{"formula": "Si(100)-(2×1):H with one H bonded to each Si of every dimer", "case": "band of the Si-H stretch of SiH bonded to three Si (the lower in wavenumber of 2 such; one mode per cell) at the reacting site after the step Si-H* + Mo(NtBu)2(NMe2)2 → Si-Mo(NtBu)2(NMe2)* + HNMe2, 1.2 nm² surface cell", "xc": "PBEsol", "remark": "not checked against measurements; the product may have lower forms", "IR intensity per cell from the dynamic dipole normal to the surface [km/mol]": 12}
{"formula": "Hf0.5Zr0.5O2 in the monoclinic P21/c phase, Ta substituting on 12.5% of cation sites and N on 6.25% of anion sites", "case": "cell and ions relaxed to zero stress, single Hf14Zr14Ta4O60N4 SQS cell", "xc": "HSE06", "remark": "not checked against measurements", "computed bandgap energy (counting any defect levels) [eV]": 4.6}
{"formula": "bare Cu(100) substrate", "case": "ordered monolayer of the carboxylic acid C8H8O2 (R-COOH → RCOO* + ½ H2, R = benzyl), 4.51 × 10¹⁴ molecules/cm², 2 per cell", "xc": "r²SCAN+rVV10 on rev-vdW-DF2 geometries", "remark": "this kind of calculation missed its lab check; such changes were mostly too negative", "Φ_coated − Φ_uncoated [eV]": -0.68}
{"formula": "single interstitial Re atom in a-Ni55W45", "case": "relaxed from the largest voids, site-averaged", "xc": "PBEsol on r²SCAN geometries", "remark": "not checked against measurements; a learned potential made the glass; other atoms move most in some hops", "transition-state solution energy for the easiest hop, relative to bulk rhenium [eV]": 2.89}
{"formula": "intermediate local minimum on the PES of the gas-phase insertion HfF4 + SiF2 → Hf(SiF3)F3", "case": "singlet, with both the reactant and the product bonds", "xc": "ωB97X-D3(BJ)", "Hf–F distance (bond broken in the reaction) [Å]": 2.26, "Mayer bond order (MBO) of the Hf–F bond cleaved during the reaction": 0.30, "separation of the hafnium and silicon atoms between which the reaction forms a bond [Å]": 2.91, "Hf-Si Mayer bond order (bond formed by the reaction)": 0.07, "separation of the silicon and fluorine atoms between which the reaction forms a bond [Å]": 1.75, "Si-F Mayer bond order (bond formed by the reaction)": 0.74}
{"formula": "β-gallia", "case": "pair made of a Be-for-Ga substitution and a C-for-O substitution, charge +1, on the O site with 3 Ga at 1.84 to 1.94 Å and the Ga site with 4 O at 1.84 to 1.87 Å, atom: Be with 2 O at 1.52 to 1.55 Å and 1 C at 1.68 Å, part of the defect", "xc": "PBEsol ΔSCF on r²SCAN geometries", "remark": "such values missed their lab check, which had only other elements", "ΔE_B(Be 1s) relative to Be_Ga (q = -1) [eV]": -0.08}
{"formula": "interstitial C near the interface of HfO2/SiO2 on Si(001) (model 2)", "case": "0.1 Å into the amorphous SiO2 from interface 3, the second interface of SiO2 with HfO2, bonded to 2 O + 1 Si at charge +2, bonded to 1 Hf + 1 O + 1 Si at charge -1", "xc": "HSE06", "remark": "one site in one model", "net spin magnetic moment in charge state 0 [Bohr magnetons]": 0.00, "nearest-neighbor distance of the C atom, to O, charge state 0 [Å]": 1.255, "intrinsic atomic orbital (IAO) partial charge of C in charge state 0 [e]": -0.19}
{"formula": "amorphous indium zinc oxide with an atomic In:Zn ratio of 1:5", "case": "hydroxyl's H at interstitial H (charge +1)", "xc": "r2SCAN", "remark": "such values missed their lab check, which had only other elements; a learned potential made the glass; some sites include a lasting rearrangement of the glass", "mean magnitude of the ²H quadrupolar coupling constant C_Q over 27 sites [MHz]": 0.224, "smallest absolute ²H quadrupole coupling constant C_Q among 27 sites [MHz]": 0.129, "magnitude of the ²H NQCC C_Q, highest of 27 sites [MHz]": 0.306, "1σ spread in the magnitude of C_Q(²H) across 27 sites [MHz]": 0.056, "mean magnitude of the ²H quadrupolar coupling constant C_Q over the 6 sites whose O is bonded to 1 In and 2 Zn [MHz]": 0.218, "⟨abs(C_Q)⟩ of ²H over 19 sites whose O is bonded to 3 Zn [MHz]": 0.228}
{"formula": "dehydrated amorphous SiO2 with strained, exposed Si sites and 1.4 free OH/nm²", "case": "O atom (bonded to C and Si; accepting an H bond from O; one of 3 alike) of intact adsorbed (3-aminopropyl)triethoxysilane, at a coverage of 0.69/nm²", "xc": "HSE06 ΔSCF on r²SCAN+rVV10 geometries", "remark": "not checked against measurements; one small patch, and a learned potential made the glass; the surface is metastable, as it has a lower form", "core-level O 1s binding-energy shift (relative to O bonded to C and Si in gaseous APTES) [eV]": 0.89}
{"formula": "Si-O scission of Si(C6H5)(OH)2-OSiH3 by HF2⁻ in water, modelling a low-k film or a silane-derived monolayer", "case": "3 additional explicit water molecules, 1 M etchant, associative mechanism", "xc": "LC-ωPBE-D3(BJ)/SMD//B3LYP-D4", "remark": "this method missed its lab check", "complexation free energy at 25 °C (reactant complex minus separated reactants) [kJ/mol]": 12.4, "Gibbs free energy change at 25 °C from the separated reactants to transition state 1 (Si-F bond-forming step) [kJ/mol]": 49.3, "ΔG for forming the first intermediate, an adduct, from the separate reactants at 25 °C [kJ/mol]": 39.4, "free energy of intermediate 2 (an adduct) with respect to the isolated reactants at 25 °C [kJ/mol]": 41.7, "Gibbs free energy change from the isolated reactants to transition state 3 (silicon–oxygen bond scission) at 25 °C [kJ/mol]": 49.3, "ΔG(separated reactants → product complex) at 25 °C [kJ/mol]": 9.6}
{"formula": "wurtzite aluminum nitride", "case": "pair made of a Zn-for-Al substitution and a Zr-for-Al substitution, most stable geometry for each charge state", "xc": "r2SCAN", "remark": "not checked against measurements", "lowest principal value of the force dipole tensor at defect charge q = 0 (positive when it dilates the crystal) [eV]": 11.8, "intermediate principal elastic dipole component, charge 0 (sign convention: positive = expansive) [eV]": 17.5, "maximum eigenvalue of the elastic dipole tensor P_ij for q = 0 (positive = expansive) [eV]": 18.2}
{"formula": "adsorbate-free Mo(110)", "case": "band of the up-and-down vibration of H bonded to three Mo (mixed with the in-plane vibration of H bonded to three Mo; one mode per cell) at the reacting site after the step BH3 → BH2* + H*, 1.1 nm² surface cell", "xc": "r²SCAN+rVV10", "remark": "not checked against measurements; the product may have lower forms", "IR intensity per cell from the dynamic dipole normal to the surface [km/mol]": 0.8}